1. the reaction CHCHC* → CHC* + CH* on Ru(10-15): r2SCAN+rVV10//rev-vdW-DF2 (remark: the same calculation in rev-vdW-DF2 missed its lab check) forward barrier Ea,fwd, referenced to the adsorbed reactant 1.35 eV
2. dissociation of H from adsorbed AlH2(N(CH3)2), leaving AlH(N(CH3)2)* with H* also adsorbed, at Mo(110): rev-vdW-DF2 (remark: this method missed its lab check) forward barrier Ea,fwd, referenced to the adsorbed reactant 0.02 eV, TS energy vs. gas-phase reactant -3.16 eV
3. reaction Ru(dmbd)(CO)3* → Ru(dmbd)(CO)2* + CO* on Al-terminated RuAl(100), dmbd: 2,3-dimethylbutadiene: rev-vdW-DF2 (remark: this method missed its lab check) forward barrier Ea,fwd, referenced to the adsorbed reactant 0.72 eV, TS energy vs. gas-phase reactant -0.57 eV
4. reaction NiCl* → Ni* + Cl* on Al/Ni-terminated NiAl(110) precovered with 7.5 Al(CH3) per nm², 0.94 nm² cell: optB88-vdW//rev-vdW-DF2 (remark: the same calculation in rev-vdW-DF2 missed its lab check on clean surfaces' barriers; the layer rearranges into a higher form than its reference, and a lower one may exist; an adsorbed state may be short-lived; the barrier may be too high, as the path starts above the reactants' lowest state; a reactant or product has no intact minimum) forward barrier Ea,fwd, referenced to the adsorbed reactant 0.69 eV
5. reaction cyclo[CH2CH2CH2CH2CH2]* → cyclo[CH2CH2CH2CH2CH]* + H* on Si-terminated C49-TiSi2(021) (axes a < c < b): optB88-vdW//rev-vdW-DF2 (remark: the same calculation in rev-vdW-DF2 missed its lab check) forward barrier Ea,fwd, referenced to the adsorbed reactant 1.43 eV, TS energy vs. gas-phase reactant 0.95 eV
6. reaction MoHCp2* → MoCp2* + H* on Mo/Si-terminated tetragonal MoSi2(110): RPBE//rev-vdW-DF2 forward barrier Ea,fwd, referenced to the adsorbed reactant 0.58 eV
7. CHOH* → HCO* + H* on N/Ti-terminated TiN(100): optB88-vdW//rev-vdW-DF2 (remark: the same calculation in rev-vdW-DF2 missed its lab check) forward barrier Ea,fwd, referenced to the adsorbed reactant 0.55 eV
8. CH3NH* → CH3* + NH* on Co/Si-terminated CoSi2(110): r2SCAN+rVV10//rev-vdW-DF2 (remark: the same calculation in rev-vdW-DF2 missed its lab check) forward barrier Ea,fwd, referenced to the adsorbed reactant 2.23 eV
9. CHNH(a) → CH(a) + NH(a) at the Si-terminated NiSi2(111) surface: rev-vdW-DF2 (remark: this method missed its lab check; the surface itself rearranges) forward barrier Ea,fwd, referenced to the adsorbed reactant 1.87 eV
10. conversion of the ring species cyclo[CH2CH2CH2CH2CH2CH]* to cyclo[CH2CH2CH2CH2CHCH]* with release of H* onto Ni(111): r2SCAN+rVV10//rev-vdW-DF2 (remark: the same calculation in rev-vdW-DF2 missed its lab check) forward barrier Ea,fwd, referenced to the adsorbed reactant 0.32 eV
11. formation of EtCp_ads and H_ads from EtCpH_ads on the Ir(111) slab, EtCpH: 1-ethylcyclopentadiene: r2SCAN+rVV10//rev-vdW-DF2 (remark: the same calculation in rev-vdW-DF2 missed its lab check) forward barrier Ea,fwd, referenced to the adsorbed reactant 0.60 eV, TS energy vs. gas-phase reactant -2.40 eV
12. reaction Ta(N(CH3)2)(NH3)* → Ta(N(CH3)2)(NH2)* + H* on N-terminated ε-TaN(10-11): rev-vdW-DF2 (remark: this method missed its lab check) forward barrier Ea,fwd, referenced to the adsorbed reactant 0.73 eV
13. O2(ads) → 2 O(ads) on Rh(111) with 9.9 preadsorbed O atoms per nm², 1.01 nm² cell: optB88-vdW//rev-vdW-DF2 (remark: the same calculation in rev-vdW-DF2 missed its lab check on clean surfaces' barriers; the layer rearranges into a higher form than its reference, and a lower one may exist; the search may have missed a lower arrangement of the layer) forward barrier Ea,fwd, referenced to the adsorbed reactant 0.59 eV, reverse barrier referenced to the products adsorbed separately 1.77 eV, change in apparent activation energy relative to the clean surface, both measured from the gas phase 1.81 eV
14. CH3O* dissociation to HCHO* + H* at the (111) surface of copper: RPBE//rev-vdW-DF2 forward barrier Ea,fwd, referenced to the adsorbed reactant 1.25 eV
15. H atom transfer from adsorbed CH3CC to the Al-terminated θ-CuAl2(001) surface, leaving CH2CC*: RPBE//rev-vdW-DF2 (remark: the surface itself rearranges) forward barrier Ea,fwd, referenced to the adsorbed reactant 1.13 eV
16. the reaction MoO2Br2* → MoO2Br* + Br* on Si-terminated Mo3Si(110): optB88-vdW//rev-vdW-DF2 (remark: the same calculation in rev-vdW-DF2 missed its lab check; it probably has a faster way to split) forward barrier Ea,fwd, referenced to the adsorbed reactant 0.48 eV, TS energy vs. gas-phase reactant -2.86 eV
17. conversion of the ring species cyclo[CH2CH2CH2CH2CH2CH]* to cyclo[CH2CH2CH2CH2CHCH]* with release of H* onto W(110): optB88-vdW//rev-vdW-DF2 (remark: the same calculation in rev-vdW-DF2 missed its lab check) forward barrier Ea,fwd, referenced to the adsorbed reactant 0.37 eV
18. SiH4* → SiH3* + H* on Ni/Si-terminated NiSi(111): optB88-vdW//rev-vdW-DF2 (remark: the same calculation in rev-vdW-DF2 missed its lab check; the saddle is mainly another motion than the bond's breaking) forward barrier Ea,fwd, referenced to the adsorbed reactant 0.25 eV, TS energy vs. gas-phase reactant -0.06 eV
19. the reaction CH3O* → HCHO* + H* on Al/Ir-terminated IrAl(110): r2SCAN+rVV10//rev-vdW-DF2 (remark: the same calculation in rev-vdW-DF2 missed its lab check) forward barrier Ea,fwd, referenced to the adsorbed reactant 0.86 eV
20. reaction Co(Me-amd)2* → Co(Me-amd)* + Me-amd* on Co/Si-terminated CoSi(100), Me-amd: N,N'-dimethylacetamidinate: rev-vdW-DF2 (remark: this method missed its lab check; the barrier may be far too high, as the path may not begin at the reactant's lowest pose; DFT didn't follow the whole path) forward barrier Ea,fwd, referenced to the adsorbed reactant 1.56 eV, TS energy vs. gas-phase reactant -3.29 eV
21. the reaction Al(C2H5)Cl* → AlCl* + C2H5* on Al-terminated Al3Ti(110): optB88-vdW//rev-vdW-DF2 (remark: the same calculation in rev-vdW-DF2 missed its lab check; the top lies below the separated reactants or products) forward barrier Ea,fwd, referenced to the adsorbed reactant 0.41 eV
22. the reaction cyclo[CH(SiH)CHCHCHCH]* → cyclo[CH(Si)CHCHCHCH]* + H* on Ni-terminated δ-Ni2Si(100) (axes b < a < c): rev-vdW-DF2 (remark: this method missed its lab check) forward barrier Ea,fwd, referenced to the adsorbed reactant 0.05 eV